Task: estimate the r²SCAN result for Rb3Li2ZnF9 (space group P-3m1).
Answer: field gradient Vzz (Li) 0.15 ×10²¹ V/m², field gradient's asymmetry (Li) 0.00, quadrupole coupling size (Li) 0.143 MHz, highest NQR line (Li) 0.071 MHz, field gradient Vzz (Zn) -0.25 ×10²¹ V/m² and field gradient's asymmetry (Zn) 0.00

Q: What does r²SCAN give for SnSr2Si2 (space group Cmmm)?
A: The field gradient Vzz (Si) is -2.38 ×10²¹ V/m² and the field gradient's asymmetry (Si) is 0.45.